First-principles data

crystal  space group  case  expt.  theory  remark  electron work function [eV]
theta-TaN  P-6m2, No. 187  (11-20) slab, 10.2 Å film  TaN (phase not stated): work function 4.3 eV (film, approximate, gate metal)  PBEsol  -  4.50
Fe2Ni  Cmme, No. 67  (110) slab, 4.6 Å film  -  LDA  doubtful: the cells may differ in a second way, such as a distortion that only some of them made, so their differences needn't come from the stated change  4.55
HfZrN2  P4/mmm, No. 123  (110) slab, 6.8 Å film  -  LDA  -  2.44
fcc Co  -  (001) slab, 19.4 Å film  Co (fcc, Fm-3m): work function 5 eV  PBE  -  4.60